Formula, Space group, Case, Method, Remark, Result
bare ruthenium(0001), -, "reaction [C4H10O3P]H* + HfCl4 → [C4H10O3P]HfCl3* + HCl at a full inhibitor layer of butylphosphonic acid (bound by BuPO3H2 → PC4H10O3* + ½ H2; 5.7 per nm²), less one molecule per cell,, 1.57 nm² supercell, gas pressure 10 Pa", transition-state theory on optB88-vdW//r2SCAN+rVV10, "not checked against measurements; from a constrained structure, not a true saddle; the reference layer relaxed to a lower form; the top may be a constrained point on the way into the layer; with estimated vibrations", "log10 of the surface reaction rate constant relative to the adsorbed state, k in s⁻¹, T = 250 °C -5.5"
amorphous InGaZnO4 (cooled at 3 K/ps), -, "O atom (bonded to 2 In, 1 Ga and 1 Zn; 2.73 Å from the defect) at an O vacancy holding two H (charge 0; as two H on metals; the missing O was bonded to 2 In and 1 Ga; nearest metals Ga at 1.9 Å, In at 2.0 Å, In at 2.5 Å, Zn at 3.1 Å and Ga at 3.4 Å)", LAK on r2SCAN geometries, such values missed their lab check; a learned potential made the glass, ¹⁷O quadrupole coupling constant (C_Q) 2.78 MHz
gas-phase reaction CoCp(CO)(N2) → CoCp(CO) + N2, -, -, PBE0-D3(BJ), this method missed its lab check; a ground state's spin is unsure, enthalpy of bond dissociation at 298 K 26.5 kJ/mol; entropy of reaction at 298 K and 1 bar 160 J/(mol K)
amorphous In-Ga-Zn oxide (In:Ga:Zn = 1:1:2), -, "Ga atom (with a share of the trapped electrons; neighbours O at 1.90, 1.93 and 2.06 Å; nearest metal Zn at 2.67 Å; 3.5 Å from the defect) at an O vacancy holding one H (charge -1; as H on metal; the missing O was bonded to 2 Ga and 1 Zn; nearest metals Ga at 1.6 Å, Zn at 2.0 Å, In at 3.0 Å, Zn at 3.2 Å and Zn at 3.4 Å)", LAK ΔSCF on r2SCAN geometries, "not checked against measurements; a learned potential made the glass; it may ionize in a larger cell; metals trap two of the electrons, and in HSE06 such forms are almost never as stable as charge +1; includes a lasting rearrangement of the glass; without the cell's charged background, about 0.2 eV higher per unit of positive charge", XPS chemical shift ΔE_b of the Ga 2p level relative to its mean in the defect-free film -1.07 eV
amorphous oxide with a metal composition of In:Ga:Zn = 3:1:1, -, "Zn atom (bonded to 4 O; 3.82 Å from the defect) at an O vacancy holding one H (charge +1; as H on metal; the missing O was bonded to 3 In and 1 Ga; nearest metals Ga at 1.7 Å, In at 2.3 Å, In at 2.6 Å, In at 2.7 Å and In at 3.3 Å)", HSE06 on r2SCAN geometries, such values missed their lab check; a learned potential made the glass, ⁶⁷Zn C_Q -29.9 MHz
CH2CHNH2* → CHCHNH2* + H* on the Si-terminated NiSi2(111) surface, -, -, rev-vdW-DF2, -, d(C–H) at the transition state for the bond being cleaved 1.58 angstrom; magnitude of the imaginary frequency at the transition state in the rigid-slab approximation 842 1/cm; net Bader charge on the adsorbate in the activated complex -0.43 e; ΔZPE‡ (forward) -0.23 eV
bare W(110), -, "(cyclopentadienyl)trimethoxohafnium adsorbed, 1.13 nm² cell", RPBE//r2SCAN+rVV10, not checked against measurements, "adsorption energy for molecular (undissociated) adsorption, negative if favourable -0.79 eV"
CH3CH(CH2)CH3 adsorbed on Al-terminated Al3Ta(110), -, -, optB88-vdW//rev-vdW-DF2, the same calculation in rev-vdW-DF2 missed its lab check, ΔE_f [CH4(g)/H2(g) reference] 1.98 eV
Si(001)-(2×1):H, -, "reaction SnH4(g) + H* → SnH3* + H2(g) (exchange with a surface group; the molecule's Sn atom gives one of its own H atoms to the leaving group, and takes the surface's) at a surface Si atom, cell cross-section 2.36 nm² parallel to the surface", transition-state theory on RPBE//r2SCAN+rVV10, not checked against measurements, "log10(rate/s⁻¹) per free site from the gas at 1 Torr, 400 °C -11.1; log10(rate/s⁻¹) per free site from the gas at 1 Torr, 600 °C -7.4; log10(rate/s⁻¹) per free site from the gas at 1 Torr, 800 °C -5.0; log10(rate/s⁻¹) per free site from the gas at 1 Torr, 1000 °C -3.3"
the aqueous cleavage of the Si-H bond of Si(OSiH3)3-H (a cluster model of silicon's native oxide) by NH3, -, "3 further explicit waters, etchant at 1 mol/L, an alternative to the lowest path found, associative path", ωB97M-V/C-PCM//B3LYP-D4, this method missed its lab check, activation free energy at 25 °C (largest rise from the reactants or any earlier minimum) 150.3 kJ/mol
formation of the CF3CO⁺/F⁻ ion pair in electron collisions with free CF3COF molecules, -, parent molecule: trifluoroacetyl fluoride, ωB97M-V//ωB97X-D3(BJ), not checked against measurements, minimum energy thermochemically required for the reaction at 0 K 10.31 eV
amorphous In-Ga-Zn oxide (In:Ga:Zn = 1:1:4), -, "O atom (bonded to 1 In and 3 Zn; 3.16 Å from the defect) at an O vacancy holding one H (charge +1; as H on metal; the missing O was bonded to 4 Zn; nearest metals Zn at 2.0 Å, Zn at 2.0 Å, Zn at 2.0 Å, Zn at 3.0 Å and Zn at 3.4 Å)", r2SCAN, such values missed their lab check; a learned potential made the glass, ¹⁷O quadrupole coupling constant (C_Q) 1.80 MHz; EFG asymmetry parameter η 0.42
"TiSi(210) surface reaction CH3* → CH2* + H* (Si-terminated slab, cell edges b < c < a)", -, -, harmonic transition-state theory on RPBE//rev-vdW-DF2, -, "log10 of the forward rate constant in s⁻¹ at 200 °C 4.5; log10 of the forward rate constant in s⁻¹ at 300 °C 6.1; log10 of the forward rate constant in s⁻¹ at 400 °C 7.1; 300 °C reverse rate constant per site at unit coverages, log10(k/s⁻¹) 6.1"
fluorine-functionalized amorphous SiO2 at a coverage of 4.1 F/nm², -, "inhibitor layer of (dimethylamino)trimethylsilane (bound by SiMe3(NMe2) → SiC3H9* + C2H6N*, opening a bond of the surface), cell footprint 1.45 nm²", optB88-vdW//r2SCAN+rVV10, r2SCAN+rVV10 missed its lab check on layers' densities and losses; one more molecule would fit; one patch of a glass that a learned potential made; sensitive to the site; the slab has a lower form; this layer may not form, mean reaction energy of the molecules added between 0 and 0.7 per nm² -2.43 eV; mean reaction energy of the molecules added between 0.7 and 1.4 per nm² -0.92 eV
a free-standing (110) film of 8 cation layers cut from monoclinic (P21/c) Hf0.5Zr0.5O2, -, "Hf and Zr in alternate planes, with 2 × (O replaced by 2 F) on each face per 38 Å² cell", one-shot HSE06 on r2SCAN+rVV10 orbitals and geometries, not checked against measurements, "surface energy σ (mean of both faces, relative to the crystal and free HF and H2O at 0 K) -0.4 J/m²; energy with respect to the bulk monoclinic (P21/c) phase and isolated HF and H2O molecules at 0 K -111.3 meV per cation; bulk energy of the parent phase with respect to monoclinic P21/c bulk 0.1 meV per cation; oxygen-to-fluorine substitution energy of the bare film per O replaced by 2 F (reactant HF, byproduct H2O, negative if favorable) -2.166 eV; ionisation potential shift relative to the clean slab (measured from the bulk valence band maximum, averaged over the two faces) 3.61 eV"
a shorted capacitor of polar (Pca21) Hf0.5Zr0.5O2 (111) between Ru(0001) electrodes, -, "6 cation planes thick, ordered alloy, at -1% biaxial strain, hcp Ru strained to fit the film, abrupt single-domain model, polarization counted from cubic fluorite", r2SCAN+rVV10, not checked against measurements, out-of-plane electric field E_z inside the film (negative if antiparallel to P) 1.6 MV/cm
Ir(cyclo[CCHCHCHCH])(C2H4)2* dissociation to Ir(C2H4)2* + cyclo[CCHCHCHCH]* over the Al/Ir-terminated (110) facet of IrAl, -, -, harmonic transition-state theory on RPBE//rev-vdW-DF2, -, "log10 of the forward rate constant in s⁻¹ at 200 °C 8.0; log10 of the forward rate constant in s⁻¹ at 300 °C 9.0; log10 of the forward rate constant in s⁻¹ at 400 °C 9.8; 300 °C reverse rate constant per site at unit coverages, log10(k/s⁻¹) 7.4"
surface decomposition of SiHBr* to SiH* + Br* on the Si termination of tetragonal-phase WSi2(112), -, -, r2SCAN+rVV10//rev-vdW-DF2, the same calculation in rev-vdW-DF2 missed its lab check; the surface itself rearranges, E_a from the adsorbed reactant 0.18 eV
the gas-phase reaction ZnHBr → Zn + HBr, -, -, r2SCAN-D4//PBE0-D3(BJ), not checked against measurements; the program warned about an electronic state, Δ‡H at 298 K (one step) 256.5 kJ/mol
4H-SiC, P63mc, "Te on C's site, 4H polytype, quasi-cubic (k) C site, neutral, 1e20 defects/cm³, averaged over directions", PBEsol (partly with r2SCAN force constants) + T-matrix and Boltzmann transport, "the same calculation in r2SCAN missed its lab check; from a small supercell, whose images affect the defect strongly", 200 K lattice thermal conductivity 175 W/(m K); 400 K lattice thermal conductivity 99.9 W/(m K); 600 K lattice thermal conductivity 73.8 W/(m K)
pristine TiN(100), -, "reaction MoCl5 → MoCl4* + Cl* at a full inhibitor layer of benzenethiol (bound by PhSH → C6H5S* + ½ H2; 2.8 per nm²), less one molecule per cell,, cell footprint 1.78 nm²", r2SCAN+rVV10, "not checked against measurements; the inhibitors move aside, over an unknown barrier", adsorbed-product state energy with respect to the isolated reactants -4.56 eV
gas-phase reaction TeMe(NCO) → TeMe + NCO, -, -, a collision-limit estimate on CCSD(T)//PBE0-D3(BJ), not checked against measurements; spin-orbit coupling is treated only roughly, log10 of an upper bound on the high-pressure rate constant in s⁻¹ at 200 °C -9.9; log10 of an upper bound on the high-pressure rate constant in s⁻¹ at 300 °C -5.1; log10 of an upper bound on the high-pressure rate constant in s⁻¹ at 400 °C -1.7
a-HfO2 with a surface OH coverage of 6.7 per nm², -, "reaction [C4H9S]* + HfCl4 → Cl* + [C4H9S]HfCl3 at a full inhibitor layer of butanethiol (bound by BuSH + OH* → C4H9S* + H2O; 3.3 per nm²), 1.19 nm² supercell, gas pressure 10 Pa", transition-state theory on rev-vdW-DF2//r2SCAN+rVV10, "not checked against measurements; from a constrained structure, not a true saddle; one patch of a glass that a learned potential made; the products lie above the transition state; with estimated vibrations", "log10 of the surface reaction rate constant relative to the adsorbed state, k in s⁻¹, T = 250 °C 2.9"
"vacancy-compensated Gd-doped Hf0.5Zr0.5O2 (monoclinic, P21/c) with 6.25% Gd on cation sites and 1.56% vacancies on O sites", -, "zero external stress, random alloy modelled by one Hf15Zr15Gd2O63 SQS", r2SCAN+rVV10, -, ECN of O 3.4; average bond length l_av of O 2.138 angstrom
reaction Rh(acac)(cod)* → Rh(cod)* + acac* on Rh(111) precovered with 1.3 acac per nm², -, "1.57 nm² cell, acac: acetylacetonate, cod: 1,5-cyclooctadiene", RPBE//rev-vdW-DF2, the clean surface's value is doubtful, "transition-state destabilisation relative to the clean surface, both energies referenced to the gas (positive = less stable) 0.90 eV"
the gas-phase reaction HCl + cyclo[OSiH2OSiH2OSiH2OSiH2] → HOSiH2OSiH2OSiH2OSiH2Cl, -, second reactant: a molecular model of a siloxane ring of four Si; surface modeled: silica, transition-state theory with Eckart tunneling on PW6B95-D3(BJ)//ωB97X-D3(BJ), "not checked against measurements; part of the path wasn't followed, so the barrier may be higher", "log10 rate constant (cm3 molecule-1 s-1, 100 °C, high-P limit) -24.7; log10 rate constant (cm3 molecule-1 s-1, 200 °C, high-P limit) -22.3; log10 rate constant (cm3 molecule-1 s-1, 300 °C, high-P limit) -20.6; log10 rate constant (cm3 molecule-1 s-1, 400 °C, high-P limit) -19.5"
the aqueous equilibrium [In(H2O)6]³⁺ + C2H2N3⁻ ⇌ [In(C2H3N3)(OH)(H2O)4]²⁺ + H2O, -, "ligand, in any protonation state: 1,2,3-triazole", PBE0-D3(BJ)/SMD//B3LYP-D4 with no outer waters, the same calculation in ωB97M-V/SMD missed its lab check; the method's mean absolute error on like measurements is 8.8 log units, base-10 logarithm of the binding constant K at 25 °C 16.7
antipolar orthorhombic (Pbca) Hf0.5Zr0.5O2 doped with 12.5 cat.% Ti, -, "zero external stress, random alloy modelled by one Hf14Zr14Ti4O64 SQS", r2SCAN+rVV10, -, mean q_B(Ti) 2.36 e; mean q_B(Hf) 2.73 e; mean q_B(Zr) 2.69 e; mean q_B(O) -1.33 e
tetragonal BaTiO3(001) film (space group P4mm) between two short-circuited SrO-terminated SrRuO3(001) electrodes, -, "17 cation planes thick, ending in TiO2, cubic perovskite SrRuO3 strained to fit the film, abrupt single-domain model, with Al in place of all the outermost cations at its top interface, polarized toward the top interface, reached by spontaneous reversal from the opposite polarity", HSE06 band edges on the r2SCAN+rVV10 line-up, this method missed its lab check; sensitive to spin, electron barrier height for polarization directed away from the interface 1.74 eV; n-type SBH (polarization into the interface) 1.74 eV; Φ_p (P pointing away from the interface) 1.59 eV; p-type Schottky barrier with polarisation pointing towards the interface 1.59 eV
bare Mo(110), -, "reaction [C2H5O]* + HfCl4 → Cl* + [C2H5O]HfCl3 at a full inhibitor layer of ethanol (bound by EtOH → C2H5O* + ½ H2; 5.9 per nm²), less one molecule per cell,, 1.54 nm² cell, gas at 10 Pa", transition-state theory on rev-vdW-DF2//r2SCAN+rVV10, "not checked against measurements; from a constrained structure, not a true saddle; its electronic state is in doubt; the reference layer relaxed to a lower form; the top may be a constrained point on the way into the layer; with estimated vibrations", "common logarithm of the net per-site reaction rate in s⁻¹ at 150 °C, competition from other reactions ignored -6.9; common logarithm of the net per-site reaction rate in s⁻¹ at 250 °C, competition from other reactions ignored -5.6; common logarithm of the net per-site reaction rate in s⁻¹ at 350 °C, competition from other reactions ignored -4.6"
the reaction SiCl3F* → SiCl3* + F* on Si-terminated IrSi(011) (axes b < a < c), -, -, r2SCAN+rVV10//rev-vdW-DF2, "the same calculation in rev-vdW-DF2 missed its lab check; the path may rise further; only an estimate, as no saddle converged; further bonds break past the saddle", E_a from the adsorbed reactant 0.84 eV; apparent activation energy relative to the gas-phase reactant 0.33 eV
tetragonal PbZr0.5Ti0.5O3(001) film (space group P4mm) between two short-circuited SrO-terminated SrMoO3(001) electrodes, -, "17 cation planes thick, ending in (Zr,Ti)O2, ordered alloy, cubic perovskite SrMoO3 strained to fit the film, abrupt single-domain model, at the interface that the polarization points toward", r2SCAN+rVV10, not checked against measurements, "interfacial Zr–Sr contact density (Zr in the film, Sr in the electrode) 12.6 per nm²; minimum Zr(film)–Sr(electrode) interatomic distance d_min 3.59 angstrom; mean contact distance d(Zr_film–Sr_electrode) 3.59 angstrom; interfacial Pb–Sr contact density (Pb in the film, Sr in the electrode) 6.3 per nm²; minimum Pb(film)–Sr(electrode) interatomic distance d_min 4.07 angstrom; mean contact distance d(Pb_film–Sr_electrode) 4.07 angstrom"